## orthorhombic PtAu2O5 in #51
r2SCAN results
remark: the magnetic order is undecided
largest atomic magnetic moment: 0.21 Bohr magnetons
μ_0M_s: 0.03 T
Fermi-level spin polarization magnitude: 13 %
energy advantage of parallel spin alignment over the best alternative arrangement: -0.2 meV per magnetic atom